oxidation of the Ge–Si bond in the SiGe cluster model GeH2(OH)-SiH3 by ClO⁻ in water, 3 extra explicit H2O, [etchant] = 1 M, multistep oxidation pathway | ωB97M-V/SMD//B3LYP-D4 (remark: this method missed its lab check) | reactant complex (RC) electronic energy relative to infinitely separated reactants: -41.8 kJ mol⁻¹ | electronic energy of the adduct intermediate relative to the separated reactants: -36.5 kJ mol⁻¹ | electronic energy of the second transition state relative to the separated reactants (Si-O forms, Ge-Si breaks and O-Cl breaks): -22.8 kJ/mol | electronic energy of the exit-channel complex relative to the separated-reactant asymptote: -489.7 kJ mol⁻¹
polar orthorhombic (Pca21) HfO2 with Mg on 3.12% of the cation sites and Nb on 6.25% of the cation sites, zero external stress, single Hf29Nb2MgO64 SQS cell, concerted ferroelectric switching by O migration across the cation layers via Pbcm | r²SCAN+rVV10 (remark: not checked against measurements) | ferroelectric switching barrier: 158.4 meV per formula unit | E_reversed − E_initial (dopants fixed in place): -1.6 meV per formula unit | ferroelectric polarization Ps along c, half of the total reversal 2P_s: 68.4 μC cm⁻²
FeF3(01-12) at its fivefold site, reaction Fe* + 3 F* + 3 HCl(g) → Fe vacancy + FeCl3(g) + 3 HF(g) at a top Fe atom (originally bonded to 5 F), 1.33 nm² cell | HSE06-D3(BJ)//r²SCAN+rVV10 (remark: r2SCAN+rVV10 missed its lab check on which materials etch) | overall energy of reaction per atom etched: 3.31 eV
reaction H2O* + O* → 2 OH* on Al/Co-terminated CoAl(110) precovered with 6.6 AlCl per nm², slab area 0.91 × 10⁻¹⁴ cm² per cell | rev-vdW-DF2 (remark: not checked against measurements; an adsorbed state may be short-lived) | ΔE_rxn (species adsorbed separately): -0.35 eV
gaseous PMe2Ph, name: dimethyl(phenyl)phosphine | G0W0@ωB97X-D3(BJ)//ωB97X-D3(BJ) | IE of occupied level 7, numbered from the top with degenerate levels merged: 12.8 eV | IE of occupied level 8, numbered from the top with degenerate levels merged: 13.1 eV | IE of occupied level 9, numbered from the top with degenerate levels merged: 14.0 eV | IE of occupied level 10, numbered from the top with degenerate levels merged: 14.5 eV | IE of occupied level 11, numbered from the top with degenerate levels merged: 14.9 eV | IE of occupied level 12, numbered from the top with degenerate levels merged: 15.2 eV
4H-silicon carbide, calcium substituting for silicon (Ca_Si), 4H polytype, charge -2, on the Si site with 4 C at 1.88 to 1.89 Å, atom: Si with 4 C at 1.79 to 1.93 Å, 3.1 Å from the defect | r²SCAN ΔSCF (remark: such values missed their lab check; the frozen core may make Si's shifts 10 to 20% too large) | silicon 2p core-electron binding energy minus its value at the same site in the defect-free lattice: -1.02 eV | Si 2p XPS chemical shift vs. the mean of all silicon sites in the defect-free crystal: -1.00 eV | initial-state term of ΔEB(Si 2p) (defective minus perfect crystal, same site): -1.02 eV | final-state relaxation contribution to the Si 2p BE shift from the perfect-lattice value at the same site: 0.00 eV
IGZO (P2/m), tungsten–vacancy complex (W_In–V_Ga), cations ordered, In site, first shell of 6 O with mean distance 2.19 Å, m_tot = 2 μB at q = +2 and 1 μB at q = +1 | DD-r²SCAN (remark: such values missed their lab check) | 0 K emission peak width (FWHM) for capture of a CBM electron by the +2 charge state: 0.50 eV
m-hafnium oxide, carbon–calcium complex (C_O–Ca_Hf), ground-state configuration in each charge state | DFT-HSE06 (remark: not checked against measurements) | relaxation volume in charge state 0: 9.8 Å3
elementary step AlH2I* + * → AlH2* + I* on Ni2Al3(10-11) with Al termination | r²SCAN+rVV10//rev-vdW-DF2 (remark: this method puts whole depositions too far uphill) | ΔE_rxn (species adsorbed separately): -0.28 eV
tetragonal strontium titanate, vanadium substituting for titanium, charge -1, spin 1, about C1 symmetry, nucleus: V with 6 O at 1.96 to 2.03 Å, part of the defect and with the most spin | DFT-HSE06 (remark: transition-metal guests' couplings missed their lab check; some of the distortion may be the host's own; the orbital term is left out, and may be large) | isotropic hyperfine constant a_iso of vanadium-51: -125 MHz | dipolar ⁵¹V hyperfine coupling T (A∥ = a_iso + 2T): 49.5 MHz
an O vacancy near the interface of amorphous HfO2 on amorphous InGaZnO4, 5.6 Å into the amorphous HfO2 from interface 2, total charge +2, reaction: H in the O vacancy + H on a nearby anion → the vacancy + H2 | DFT-r2SCAN (remark: one path at one site in one model; the H2 is bound to the site; only one step of a longer route, starting from an intermediate; not checked against measurements) | activation energy of the forward reaction: 0.15 eV
an O vacancy near the interface of SiO2 on the polar faces of 4H-SiC (model 3), 1.1 Å into the amorphous SiO2 from interface 1, the Si face, (0001), of 4H-SiC against SiO2, at a site bonded to 2 Si, Fermi level at the VBM of 4H-SiC, against O2 molecules | DFT-r2SCAN (remark: one site in one model; not checked against measurements) | E^f (q = +2): 5.74 eV | E^f (q = +1): 6.00 eV | E^f (q = 0): 6.19 eV | E^f (q = -1): 9.24 eV
reaction Si2Cl6* → 2 SiCl3* on Si-terminated IrSi(011) (axes b < a < c) precovered with 3.8 PF3 per nm², slab area 1.57 × 10⁻¹⁴ cm² per cell | optB88-vdW//rev-vdW-DF2 (remark: the same calculation in rev-vdW-DF2 missed its lab check on clean surfaces' barriers; only an estimate, as no saddle converged; the clean surface's value is doubtful; it binds differently on the clean surface) | ΔETS relative to the clean surface (gas-phase reference for both): 1.36 eV
polar orthorhombic (Pca21) ZrO2 with Ti on 12.5% of the cation sites, clamped to the polar phase's (111) plane at -2% biaxial strain, in its own lowest orientation, one quasi-random Zr28Ti4O64 cell | r²SCAN+rVV10 | Q_Bader(Ti), mean: 2.35 e | Q_Bader(Zr), mean: 2.69 e | Q_Bader(O), mean: -1.32 e
gas-phase dissociation MgCp(tBu)⁻ → Mg(tBu)⁻ + Cp | ωB97M-V//ωB97X-D3(BJ) (remark: not checked against measurements; the ion is at best metastable) | 0 K dissociation energy: 2.53 eV
surface reaction Co(PF3)2_ads → Co(PF3)_ads + PF3_ads at the Co/Si-terminated (110) surface of CoSi2 | harmonic transition-state theory on rev-vdW-DF2 (remark: this method missed its lab check on barriers) | log10(kf/s⁻¹) at 200 °C: 9.0 | log10(kf/s⁻¹) at 300 °C: 9.7 | log10(kf/s⁻¹) at 400 °C: 10.2 | 300 °C reverse rate constant per site at unit coverages, log10(k/s⁻¹): -4.9
transformation of surface-bound Mo(NH3)Br into surface-bound Mo(HBr)(NH2) on the Mo/N-terminated (001) facet of β-phase Mo2N | RPBE//rev-vdW-DF2 (remark: the path's real top is probably higher; only an estimate, as no saddle converged) | forward activation barrier from the adsorbed reactant: 2.72 eV
amorphous SiO2 of ordinary density, built by bond switching, one HF molecule, at one cell's lowest site, centred 2.6 Å from the nearest atom of the undisturbed glass, closest contact H to O 1.66 Å, at rest | r²SCAN+rVV10 (remark: the glass is a bond-switching model) | net charge of the molecule from Bader analysis: -0.04 e | bond length of the molecule: 0.955 Å | largest single-atom displacement of the glass network: 0.09 Å | energy cost of deforming the glass: 0.07 eV
amorphous In-Ga-Zn oxide (In:Ga:Zn = 3:1:1), O atom (of those within 4 Å) whose 1s level changes most at an O vacancy (charge +2) | HSE06 ΔSCF on r²SCAN geometries (remark: not checked against measurements; a learned potential made the glass; some sites aren't minima in HSE06; some sites include a lasting rearrangement of the glass) | O 1s ΔBE spread (1σ over 34 sites): 0.37 eV
Ge(100)-(2×1):H with one H per dimer atom, etch step (*Ge)Ge(OH)3 + HF(g) → *GeH + GeF(OH)3(g) (HF breaking the last Ge-Ge back bond; once the site has reacted with 2 H2O), simulation box with 1.28 nm² in-plane area | r²SCAN+rVV10 | Ge-F distance at the transition state (a bond that the reaction forms): 2.23 Å | Ge-H distance at the transition state (a bond that the reaction forms): 1.81 Å | scissile F–H bond length in the transition structure: 1.36 Å | scissile Ge–Ge bond length in the transition-state geometry: 2.84 Å | TS imaginary frequency (lower bound): 1015 cm^-1
orthorhombic Pca2_1 Hf0.5Zr0.5O2:Sr (3.12% of cation sites) with compensating vacancies on 1.56% and additional uncompensated vacancies on 1.56% of the O sites, cell and ions relaxed to zero stress, single Zr16Hf15SrO62 SQS cell, single-domain state, 1 along the long axis, 3 along P measured from the fluorite phase | DFT-r2SCAN (remark: not checked against measurements) | piezoelectric charge constant d33: -1.2 pm/V | piezoelectric charge constant d31: -2.0 pm/V | piezoelectric charge constant d32: -2.1 pm/V | piezoelectric charge constant d15: 0.6 pm/V | piezoelectric charge constant d24: 9.4 pm/V | substrate-clamped piezoelectric response d33,f along c: -2.42 pm/V
surface step Ir(cyclo[CCH2CH2CHCHCH2CH2CH])(C5H4Et)* → Ir(C5H4Et)* + cyclo[CCH2CH2CHCHCH2CH2CH]* on Ir(111) | harmonic transition-state theory on rev-vdW-DF2 (remark: this method missed its lab check on barriers; an adsorbate's ring lies on the surface, and has nearly left its metal; no saddle was found on the path) | log10(kf/s⁻¹) at 200 °C: 0.2 | log10(kf/s⁻¹) at 300 °C: 2.8 | log10(kf/s⁻¹) at 400 °C: 4.6
bare θ-TaN(0001), ending in Ta, Si atom (in C4H12NSi; bonded to N and 2 C, and to 2 Ta of the surface) of reacted SiMe3(NMe2) (split into C4H12NSi (on Ta), CH2 (on Ta) and H (on Ta)), coverage 1.12 × 10¹⁴ cm⁻² | PBEsol ΔSCF on r²SCAN+rVV10 geometries (remark: its lab check passed, but had no case like this; the surface is metastable, as it has a lower form; other products may be lower) | Si 2p3/2 BE (vs. EF, one-point calibration to experiment): 100.19 eV
YAl3N4 (Cm), potassium substituting for aluminum (K_Al), ordered compound, not a random alloy, Wyckoff site 2a, 4 × N at d_avg = 1.95 Å | DD-RSH-CAM | 300 K emission peak width (FWHM) for capture of a CBM electron by the -1 charge state: 0.62 eV